Simulation summary

Compound & Symmetry & System & Functional & Remark & Result & experiment \\
\hline
Cd₃Zn₂S₅ & Cm & (010) slab, film 6.0 angstroms in thickness & PBEsol & - & CBM depth below vacuum 4.07 eV & - \\
hafnium monocarbide & - & thin film exposing the (001) face, approximately 12 Å thick & PBE & - & WF 4.36 eV & - \\
Ba3P4 & Fdd2 & (010) surface, 4.6 Å film & HSE06@PBE & - & calculated smallest valence-to-conduction band gap at the same k-point 1.784 eV & - \\
zinc(II) oxide & F-43m & (110) slab, film 8.2 angstroms in thickness & HSE06@PBE & - & IP 7.49 eV & ZnO (P63mc): ionisation energy = 7.82 eV (photoemission threshold) \\
ThCr2Si2-type BaRh₂As₂ & - & lead-on-arsenic substitution, site fraction 1/10 & PET-OMat-S (machine-learned potential) & - & energy of substitution 1.21 eV & - \\
Ca₃Ag₃P₂As & P-62m & (10-10) slab, film 6.0 angstroms in thickness & PBEsol & - & WF 2.80 eV & - \\
Ti₃AlN₄ & P-43m & neutral missing nitrogen atom, supercell size: 32 atoms, reference: pure elements & PET-OMAD-S (machine-learned potential) & - & energy of formation 3.83 eV & - \\
Al₃Ni & Pm-3m & (111) slab, film 13.3 angstroms in thickness & PBEsol & - & WF 4.08 eV & - \\
ScSbTe₃ & - & lead-on-scandium substitution in a sheet, site fraction 1/4 & MACE-MPA-0+D3(BJ) (machine-learned potential) & - & energy of substitution 2.35 eV & - \\
TiCoGe₂Si₂ & R3m & neutral titanium self-interstitial, supercell of 24 atoms & PBE & - & largest atomic shift in the host crystal 0.208 angstrom & - \\
In₃AlGa₂P₃As₃ & Cm & (010) slab, film 12.2 angstroms in thickness & PBEsol & - & surface energy per unit area 0.54 J/m^2 & - \\
monoclinic Nb₆C₅ & C2/m & (110) slab, film 4.5 angstroms in thickness & PBEsol & - & WF 3.40 eV & - \\
Ga2AlP2As & P3m1 & Ge substituting for P (next to 3 Al and 1 Ga), 1 in 8 & PBE & - & energy of substitution 1.95 eV & - \\
arsenic selenide & - & 2D sheet & PBEsol & - & cell length a 3.716 angstrom; b lattice parameter 9.388 angstrom; out-of-plane distance between the outermost atoms 5.659 angstrom & - \\
RbTlO & P4/nmm & - & SevenNet-l3i5+D3(BJ) (machine-learned potential) & - & cell volume per atom 31.9 Å³ per atom & - \\
stannic oxide & P6₃mc & 2D sheet, 3-layer & rev-vdW-DF2 & doubtful & IP 8.51 eV & SnO2 (P42/mnm): ionisation energy = 8.6 eV \\
gallium antimonide & - & thin film exposing the (110) face, approx. thickness 9 Å, P instead of the outermost Sb & r2SCAN & - & IP 5.07 eV & - \\
NiPt & R-3m & (11-20) slab, film 8.0 angstroms in thickness & PBEsol & - & WF 5.08 eV & - \\
Cs₂FI & P4/mbm & - & SCAN & - & harmonic average of the effective mass of holes over crystal directions 0.901 m_e & - \\
Y2Se3 & R-3m & sheet, 1 layer & PBE+D3(BJ) & - & energy of cleavage 0.33 J/m^2 & - \\
scheelite-type PbWO4 & I41/a & (001) surface, 8.9 Å film & PBE & doubtful: it includes the strain energy of another functional's geometry & surface energy per unit area 0.28 J/m^2 & - \\
CdMnSe2 & C2/m & - & PBE & - & maximum local spin moment 4.562 Bohr magnetons & - \\
TaGaAs & C2 & - & MACE-MPA-0 (machine-learned potential) & - & formation enthalpy -0.23 eV/atom & - \\
KCuMnS₂ & I-4m2 & (100) slab, film 5.8 angstroms in thickness & PBEsol & - & maximum local spin moment 3.725 Bohr magnetons & - \\
Na₃Ag₂F₅ & Immm & - & SCAN & - & calculated largest Eg near the Fermi energy 1.356 eV; calculated HOMO-LUMO gap 1.356 eV & - \\
Ru₄GeB & P4mm & - & optB86b-vdW & - & N(E) within ~0.4 eV of EF 0.837 states/eV per atom & - \\
PbSiC₂ & P3m1 & (11-20) slab, film 3.4 angstroms in thickness & PBE+D3(BJ) & doubtful: it includes the strain energy of another functional's geometry & surface energy per unit area 1.10 J/m^2 & - \\
YScTa2O8 & P2 & neutral O vacancy (next to 1 Sc, 1 Ta and 1 Y), 24-atom cell & HSE06+D3(BJ) & - & calculated largest Eg near the Fermi energy 3.609 eV; calculated HOMO-LUMO gap 1.893 eV & - \\
SnPtSe3S & - & sheet & PBEsol & - & calculated bandgap energy 0.88 eV & - \\
rock-salt MgS & Fm-3m & (001) surface, 12.9 Å film & PBEsol & - & calculated bandgap energy 2.70 eV & - \\
silver tetrafluoroaurate & I4/mcm & neutral missing fluorine atom, supercell size: 24 atoms, reference: pure elements & PBEsol & - & energy of formation 2.93 eV & - \\
tetragonal STO & I4/mcm & neutral missing oxygen atom (6-fold site), supercell size: 40 atoms, reference: pure elements & PBEsol & - & energy of formation 5.32 eV & - \\